DFT results

Crystal  Symmetry  Functional  ε<sub>elec</sub> from r2SCAN
NaNO<sub>2</sub>  Imm2  r²SCAN  2.19
PbSr<sub>3</sub>Te<sub>4</sub>  Pm-3m  r²SCAN  8.58